When a Si vacancy near the interface of SiO2 on the polar faces of 4H-SiC (model 3) (5.8 Å into the 4H-SiC from interface 1, the Si face, (0001), of 4H-SiC against SiO2, at a site bonded to 4 C) is calculated with TASK (remark: one site in one model; one charge is only metastable; the same calculation in HSE06 missed its lab check), the transition level above valence band of 4H-SiC (-3/-4) is 3.07 eV.